DFT results

Calculations on Ba₃GeS₄O (R3m, No. 160) with HSE06 yield a calculated E_gap of 3.65 eV. In experiments on Ba3GeS4O (orthorhombic), the band gap is 3.63 eV.